Computed values

When a Ti atom occupying a Sc lattice site (Ti<sub>Sc</sub>) in ScS (No. 194) (1 out of 18) is calculated with HSE12s, the total magnetization of the cell is 2.405 Bohr magnetons and the largest atomic spin magnetic moment is 1.374 Bohr magnetons.
We ran PBEsol on CuPd<sub>2</sub>Ca<sub>2</sub> (No. 71) and found that its formation energy is -0.5 eV atom⁻¹.
When LuLiS<sub>2</sub> (No. 141) is calculated with LDA, the V/N is 18 Å3/atom.
When a Si atom occupying a Te lattice site (Si<sub>Te</sub>) in tetradymite-type Sb<sub>2</sub>SeTe<sub>2</sub> (No. 166) (1 out of 14) is calculated with rVV10, the substitution energy is 1.9 eV.